Simulation summary

HSE run on Co8NiPt2 (Cm) (remark: doubtful: it includes the strain energy of another functional's geometry) finished: formation energy referenced to the C2/m phases of Co₈Ni₃ and Co₈Pt₃ = 21.34 meV atom⁻¹